Computed values

At the DFT-r2SCAN level, Cl at the (11-24)[1-100] symmetric tilt grain boundary of hcp Ru (preferred interstitial site, areal solute density 1/0.65 nm⁻²) (remark: this method missed its lab check) shows a segregation energy ΔE_seg from a bulk Ru substitutional site (negative if bound) of -1.22 eV.